First-principles data

* Cl (space group Cmce, #64): HSE06+D3 longest center-to-vertex distance in the Cl coordination polyhedron 1.971 Å